Computed values

| Formula | Method | Remark | Migration energy of the substitutional titanium–aluminum vacancy complex along [-111] [eV] | Migration energy of the substitutional titanium–aluminum vacancy complex along [1-45] [eV] |
|---|---|---|---|---|
| Ti transport along the Σ7 symmetric tilt grain boundary of fcc Al (boundary plane (321), tilt axis [-111]) | PBEsol | the same calculation in r2SCAN missed its lab check; metastable, as the host can rebuild around the defect | 1.10 | 1.10 |